DFT results

According to the study of a molecule's splitting in DFT (r2SCAN, on a path from the gas that only a learned potential relaxed), the (101) surface of TmPd2Si in Pnma (remark: on (101)) has a kinetic barrier to dissociative adsorption of H<sub>2</sub>S gas with the r2SCAN meta-GGA of 0.00 eV.